Simulation summary

Crystal, Case, Method, Remark, C_Q(¹⁷O) [MHz]
low-density a-InGaZnO₄ (ρ = 5.24 g/cm³), "O atom (bonded to 4 In; to 2 In and 1 Ga without the defect; 2.11 Å from the defect) at an O vacancy holding one H (charge -1; as H on metal; the missing O was bonded to 2 In and 1 Ga; nearest metals In at 1.6 Å, In at 2.0 Å, In at 2.9 Å, In at 3.5 Å and Ga at 3.5 Å)", HSE06 on r2SCAN geometries, "such values missed their lab check; a learned potential made the glass; metals trap two of the electrons, and in HSE06 such forms are almost never as stable as charge +1", 2.94